First-principles data

With PBE, we obtain for a 2D slab of molybdenum diselenide (MoSe2) a computed lowest direct band-gap energy E_dir of 1.450 eV.

With r²SCAN+rVV10, we obtain for Li6Hf2Se7 (C2/c) (remark: doubtful: it includes the strain energy of another functional's geometry) a ΔHf of -1.44 eV atom⁻¹.